Calculated properties

HSE gives the (001) surface plane of monoclinic VSnS₄ (space group P2₁/c) (9.3 Å thick layer) a N(E) within ~0.2 eV of E_F of 0.115 states/eV per atom, a spin polarization ratio near the Fermi energy of 15.79 % and a maximum spin magnetic moment on a single atom of 1.804 μB. r2SCAN+rVV10 gives hexagonal Sc₃RuAl₃Sn₂ (space group P6̄2m) a N(E) within ~0.2 eV of E_F of 0.277 states/eV per atom. r2SCAN+D3(BJ)-ATM predicts that the (110) surface plane of tetragonal Rh₄Pt₅ (space group I4/mmm) (11.6 Å thick layer) has a N(E) within ~0.2 eV of E_F of 1.805 states/eV per atom. LDA predicts that the (110) surface plane of tetragonal Ru₅Pt₄ (space group I4/mmm) (11.5 Å thick layer) has a N(E) within ~0.2 eV of E_F of 1.030 states/eV per atom. r²SCAN gives the (010) surface of WMoGe2Si2 (space group Amm2) (9.2 Å film) (remark: doubtful) a N(E) within ~0.2 eV of E_F of 0.426 states/eV per atom. LDA gives the (11-20) surface of YCuP (space group P-6m2) (9.7 Å film) a N(E) within ~0.2 eV of E_F of 0.591 states/eV per atom. GGA-PBEsol predicts that K2PdNiH6 (space group P-3m1) has a N(E) within ~0.2 eV of E_F of 0.124 states/eV per atom, a polycrystalline shear modulus in the Voigt-Reuss-Hill approximation of 15.15 GPa, an E_VRH of 38.90 GPa, a stiffness matrix element C11 of 39.00 GPa, a stiffness matrix element C12 of 15.85 GPa and a stiffness matrix element C13 of 5.30 GPa. r2SCAN+SOC gives the (100) surface of Pt2ZnGa2 (space group P4/mbm) (13.9 Å film) a N(E) within ~0.2 eV of E_F of 0.363 states/eV per atom.